Crystal; System; Theory; Remark; Result
substitutional N at the O site in amorphous InGaZnO4; O site, originally CN = 3 with r(O–Ga) = 1.85, 1.86 Å and r(O–Zn) = 2.11 Å; DD-PBE0; "a learned potential made the glass; not checked against measurements, and a related check on crystals missed; one site in one model; includes a lasting rearrangement of the glass"; "(-/+) defect level below the bottom of the conduction band 1.15 eV; (-/+) defect level above the top of the valence band 2.18 eV"
substitutional nitrogen impurity (N_O) in amorphous In-Ga-Zn-O of composition In:Ga:Zn = 2:1:2; at the oxygen site bound to zinc at 1.93 and 1.93 Å and to indium at 2.16 and 2.22 Å prior to defect formation; HISS; "a learned potential made the glass; not checked against measurements, and a related check on crystals missed; a single hole may be bound too weakly; one site in one model"; "(0/+) defect level below the bottom of the conduction band 1.55 eV; (-/0) defect level below the bottom of the conduction band 1.44 eV; (0/+) defect level above the top of the valence band 1.68 eV; (-/0) defect level above the top of the valence band 1.79 eV"